Computed values

tricopper silicide(100) [#139], d_slab = 7.2 Å
functional: PET-MAD-S 1.6 (machine-learned potential)
specific surface energy: 1.53 J/m2

B20 nickel monosilicide(001) [#198], d_slab = 6.8 Å
functional: PBEsol
remark: doubtful: it includes the strain energy of another functional's geometry
specific surface energy: 1.37 J/m2

MoTaN2(11-20) [#156], d_slab = 4.6 Å
functional: PET-OMAD-S (machine-learned potential)
specific surface energy: 1.38 J/m2

B2 RhAl [Pm-3m], (110) surface, 10.6 Å film
functional: PBE
specific surface energy: 1.75 J/m2